DFT results

Calculations on an O atom (of a hydroxyl; neighbours Ga at 1.93 Å (which has 5 O), In at 2.33 Å (4 O); H at 0.975 Å; 0.98 Å from the defect) at interstitial H (charge -1; as a hydroxyl; nearest metals Ga at 2.5 Å, Ga at 2.6 Å, Zn at 2.6 Å, In at 2.8 Å and Ga at 2.8 Å) in amorphous In-Ga-Zn oxide (In:Ga:Zn = 1:2:1) with LAK ΔSCF on r²SCAN geometries (remark: a learned potential made the glass; it may ionize in a larger cell; metals trap two of the electrons, and in HSE06 such forms are almost never as stable as charge +1; without the cell's charged background, about 0.2 eV higher per unit of positive charge) yield a core-level O 1s binding-energy shift (relative to its element's mean in the defect-free film) of 0.05 eV. With PBEsol ΔSCF on HSE06 geometries, we obtain for an O atom (bonded to 3 Hf at 2.00 to 2.11 Å; 1.7 Å into the amorphous HfO2 from the interface) in a stack of HfO2 on InAs(001) with In termination (remark: atoms' shifts narrowly missed their lab check; one small model of the interface) a core-level O 1s binding-energy shift (relative to the mean line inside the amorphous HfO2) of -0.37 eV, an initial-state part of the O 1s shift (relative to the mean line inside the amorphous HfO2) of -0.30 eV and a final-state (screening) part of the O 1s shift (relative to the mean line inside the amorphous HfO2) of -0.07 eV. Calculations on hydrogen in an interstitial position adjacent to oxygen in an interstitial position in zinc blende Si0.5Ge0.5 (an ordered alloy, charge +1, atom: O with 1 H at 0.98 Å, 1 Si at 1.73 Å and 1 Ge at 1.94 Å, part of the defect) with HSE06 ΔSCF on r²SCAN geometries (remark: such values missed their lab check; one k-point can split like atoms by about 0.3 eV) yield a core-level O 1s binding-energy shift (relative to interstitial O at charge 0) of 3.07 eV. Calculations on an O atom (of a hydroxyl; neighbours Ga at 1.87 Å (which has 4 O), Zn at 2.00 Å (4 O); H at 0.989 Å; 0.99 Å from the defect) at interstitial H (charge +1; as a hydroxyl; nearest metals Ga at 2.3 Å, Zn at 2.4 Å, Zn at 2.5 Å, Ga at 2.6 Å and Zn at 3.2 Å) in melt-quenched amorphous InGaZnO4 (quench rate 3 K/ps) with HSE06 ΔSCF on r²SCAN geometries (remark: a learned potential made the glass; without the cell's charged background, about 0.2 eV higher per unit of positive charge) yield a core-level O 1s binding-energy shift (relative to its element's mean in the defect-free film) of 1.52 eV. With HSE06 ΔSCF, we obtain for an O atom (bonded to 2 Si at 1.62 to 1.64 Å with an angle of 120°; 1.6 Å from the defect's centre; 4.4 Å into the amorphous SiO2 from the interface) at a Si dangling bond (backed by three O) (charge 0; spin moment 1 μB; 4.8 Å into the amorphous SiO2 from the interface) in a stack of SiO2/Si(111) (remark: atoms' shifts narrowly missed their lab check; one small model of the interface; the mean of any spin-split line) a core-level O 1s binding-energy shift (relative to the mean line inside the amorphous SiO2 without the defect) of -0.49 eV. Calculations on an O atom (neighbours Ga at 1.87 Å (which has 3 O), Zn at 2.02 Å (4 O), In at 2.22 Å (5 O), In at 2.31 Å (6 O); 2.91 Å from the defect) at interstitial H (charge -1; as H on metal; nearest metals Ga at 1.5 Å, In at 2.3 Å, In at 2.9 Å, In at 3.1 Å and In at 3.3 Å) in amorphous In-Ga-Zn oxide (In:Ga:Zn = 2:1:1) with HSE06 ΔSCF on r²SCAN geometries (remark: not checked against measurements; a learned potential made the glass; usually not the lowest form at this charge; includes a lasting rearrangement of the glass; without the cell's charged background, about 0.2 eV higher per unit of positive charge) yield a core-level O 1s binding-energy shift (relative to its element's mean in the defect-free film) of 0.54 eV. With r²SCAN ΔSCF on r²SCAN+rVV10 geometries, we obtain for an O atom (in CO2; bonded to C) of reacted CO2 (turned into C2H3O2 (with CH3 from the slab, on Si)) on α-cristobalite SiO2(101) with 4.9 Si-CH3 per nm² (coverage 0.61 per nm²) (remark: not checked against measurements; other products may be lower) a core-level O 1s binding-energy shift (relative to O bonded to C in gaseous CO2) of -4.41 eV, an initial-state part of the O 1s shift (relative to O bonded to C in gaseous CO2) of -2.56 eV and a final-state (screening) part of the O 1s shift (relative to O bonded to C in gaseous CO2) of -1.85 eV. With PBEsol ΔSCF on HSE06 geometries, we obtain for an O atom (bonded to 2 Si at 1.68 to 1.69 Å and 1 Hf at 2.81 Å; 0.3 Å into the amorphous HfO2 from the interface) in a stack of HfO2/Si(001) (remark: atoms' shifts narrowly missed their lab check; one small model of the interface) a core-level O 1s binding-energy shift (relative to the mean line inside the amorphous HfO2) of 1.20 eV, an initial-state part of the O 1s shift (relative to the mean line inside the amorphous HfO2) of 1.15 eV and a final-state (screening) part of the O 1s shift (relative to the mean line inside the amorphous HfO2) of 0.05 eV. With HSE06 ΔSCF on r²SCAN geometries, we obtain for an O atom (neighbours Ga at 1.89 Å (which has 5 O), In at 2.11 Å (6 O), In at 2.14 Å (5 O); 2.81 Å from the defect) at an O vacancy holding one H (charge -1; as H on metal; the missing O was bonded to 1 In and 2 Ga; nearest metals Ga at 1.9 Å, In at 2.0 Å, Ga at 2.4 Å, Ga at 3.4 Å and Ga at 3.6 Å) in amorphous InGaO_x (In/Ga = 1/5) (remark: not checked against measurements; a learned potential made the glass; metals trap two of the electrons, and in HSE06 such forms are almost never as stable as charge +1; without the cell's charged background, about 0.2 eV higher per unit of positive charge) a core-level O 1s binding-energy shift (relative to its element's mean in the defect-free film) of -0.81 eV. With PBEsol ΔSCF on r²SCAN+rVV10 geometries, we obtain for an O atom (bonded to C, and to W of the surface) of intact adsorbed tricarbonyl(2,3-dimethylbutadiene)ruthenium on bare W(110) (coverage 0.88 per nm²) (remark: not checked against measurements; at best metastable, as a reacted form is lower) a core-level O 1s binding-energy shift (relative to O bonded to C in gaseous Ru(dmbd)(CO)3, after adding the adsorbate-free surface's work function) of -3.34 eV. With r²SCAN ΔSCF on HSE06 geometries, we obtain for an O atom (bonded to 1 In at 2.14 Å and 3 Hf at 2.21 to 2.40 Å; 1.5 Å into the amorphous HfO2 from the interface) in a stack of amorphous InGaZnO4 with an amorphous HfO2 overlayer (remark: atoms' shifts narrowly missed their lab check; one small model of the interface; the band offset between the layers probably has the wrong sign) a core-level O 1s binding-energy shift (relative to the mean line inside the amorphous InGaZnO4) of -0.04 eV. Calculations on an O atom (bonded to H and O, and to Al of the surface) of intact adsorbed H2O2 on bare alpha-Al2O3 (0001) (coverage 0.73 per nm²) with PBEsol ΔSCF on r²SCAN+rVV10 geometries (remark: not checked against measurements; less sure, as electrons probably drifted into a level that the hole pulls down) yield a core-level O 1s binding-energy shift (relative to O bonded to H and O in gaseous H2O2) of -0.28 eV. With r²SCAN ΔSCF, we obtain for an O atom (neighbours Ga at 1.89 Å (which has 4 O), In at 2.05 Å (4 O), In at 2.10 Å (5 O); 2.53 Å from the defect) at an O vacancy (charge +2; the missing O was bonded to 3 In and 1 Ga; nearest metals In at 2.2 Å, Ga at 2.3 Å, In at 2.5 Å, In at 2.6 Å and Ga at 3.8 Å) in amorphous InGaO_x (In/Ga = 1/1) (remark: not checked against measurements; a learned potential made the glass; without the cell's charged background, about 0.2 eV higher per unit of positive charge) a core-level O 1s binding-energy shift (relative to its element's mean in the defect-free film) of 0.92 eV. Calculations on an O atom (bonded to H and C; donating an H bond to O) of intact adsorbed HCOOH on amorphous HfO2 with 6.7 OH per nm² (coverage 0.84 per nm²) with HSE06 ΔSCF on r²SCAN+rVV10 geometries (remark: not checked against measurements; one small patch, and a learned potential made the glass; at best metastable, as a reacted form is lower) yield a core-level O 1s binding-energy shift (relative to O bonded to H and C in gaseous HCOOH) of -2.42 eV. With PBEsol ΔSCF on HSE06 geometries, we obtain for an O atom (bonded to 1 H at 0.99 Å, 1 Ga at 1.88 Å and 1 In at 2.23 Å; bonded to the added H; 3.8 Å into the amorphous InGaZnO4 from the interface) at interstitial H (charge +1; 4.7 Å into the amorphous InGaZnO4 from the interface) in a stack of amorphous InGaZnO4 with an amorphous Al2O3 overlayer (remark: atoms' shifts narrowly missed their lab check; one small model of the interface; includes a wider rearrangement of the stack; not converged with the cell's size) a core-level O 1s binding-energy shift (relative to the mean line inside the amorphous InGaZnO4 without the defect) of 1.63 eV and an initial-state part of the O 1s shift (relative to the mean line inside the amorphous InGaZnO4 without the defect) of 0.77 eV. Calculations on an O atom (bonded to N, and to Mo of the surface) of intact adsorbed NO on Mo(110) with half a monolayer of O adsorbed at three-fold hollows in a (2×1) pattern (coverage 0.89 per nm²) with RPBE ΔSCF on r²SCAN+rVV10 geometries (remark: not checked against measurements; a bond of the surface opens) yield a core-level O 1s binding-energy shift (relative to O bonded to 2 H in gaseous H2O, after adding the adsorbate-free surface's work function) of -4.01 eV.